First-principles data

DFT (r2SCAN) gives YAcAu$_{2}$Si$_{2}$ in P$\bar{3}$m1 a nearest neighbours (Au–Si) of 2.52 Å, a nearest neighbours (Y–Au) of 3.11 Å and a nearest neighbours (Ac–Si) of 3.36 Å.